Simulation summary

DFT (r2SCAN) gives Ba6Ti5S15F (C2221) a formation enthalpy of -2.12 eV/atom.

r2SCAN+rVV10 gives ordered La₂AsSe₀.₅S₀.₅ (Imma, No. 74) a wavelength of the reflectance dip of 390 nm and a dip reflectance of 24 %.

r2SCAN+rVV10 gives Ba7Bi2SbO2 (I4/mmm) a formation enthalpy of -1.75 eV/atom.

r2SCAN+rVV10 gives PuCl₂F₂ (Cmmm, No. 65) a 6d-projected electron count per Pu site in the occupied bands of 1.3, a DOS-weighted average of E − E_VBM over occupied Pu 6d states of -3.50 eV, a 5f-projected electron count per Pu site in the occupied bands of 4.9, a DOS-weighted average of E − E_VBM over occupied Pu 5f states of -0.94 eV, a 3p-projected electron count per Cl site in the occupied bands of 5.2 and a DOS-weighted average of E − E_VBM over occupied Cl 3p states of -2.09 eV.

DFT (r2SCAN) gives Ga₃CoSm₈ (P6₃mc, No. 186) (remark: 4f levels left out; 4f moments left out) a calculated change in the smallest direct energy gap per unit volumetric strain of 0.62 eV, a normalized volume derivative of the magnetic moment, (V/M)(dM/dV) of 4.82 and a hydrostatic bulk modulus of 49.4 GPa.

r2SCAN+rVV10 predicts that Rb₃OF (C2/c, No. 15) has a distance between the nearest rubidium and oxygen atoms of 2.64 Å and a distance between the nearest rubidium and fluorine atoms of 2.70 Å.

DFT (r2SCAN) gives BiCa₅ (Cmmm, No. 65) a lightness (L*) of 75, a redness (a*) of 0.00, a CIELAB b* of 7 and a C* (CIELAB color) of 7.

DFT (r2SCAN) predicts that SnCoHo (Pnma, No. 62) has a V/N of 20.6 Å^3/atom.

r2SCAN+rVV10 predicts that LiTlSn2I6 (R3) has a hull distance of 48 meV atom⁻¹, an energy of cohesion of 2.65 eV/atom, a ρ of 5.08 g cm⁻³ and a formation enthalpy with spin-orbit coupling of -0.657 eV/atom.

r2SCAN+U+rVV10 predicts that MnNaBr₅ (P1̄, No. 2) has a hull distance of 133 meV atom⁻¹ and a ρ of 4.11 g cm⁻³.

r2SCAN+U shifted to the HSE06 gap predicts that Na2MnGeF6 (R3) has a direct-transition absorption onset at α = 1 × 10⁴ cm⁻¹ of 5.21 eV, a calculated absorption onset energy minus bandgap of 0.66 eV, a direct-transition absorption onset at α = 10 × 10⁴ cm⁻¹ of 5.50 eV, an absorption coefficient at 589 nm from direct transitions of 0.00 per μm and an ideal PCE at 0.5 μm absorber thickness (direct transitions only) of 0.0 %.

DFT (r2SCAN) gives IrSc₆Sb₂ (P6̄2m, No. 189) a DOS(EF) (with SOC) of 0.62 per eV per atom.